First-principles data

According to r2SCAN+U, FeAlF5 in Immm has a K_0 of 108 GPa. At the r2SCAN, with independent particles level, Bi5Sn2O12 in C2/m shows an optical constant k of the film at 365 nm of 0.31 and a refractive index n of the film at 365 nm of 2.70. At the DFT-r2SCAN level, Ga2GeMoTa8 in #66 shows a cell volume per atom of 17 Å³ per atom. According to DFT-HSE06, CaAl2Ge2 in Pnma has a theoretical band gap E_g of 0.0 eV.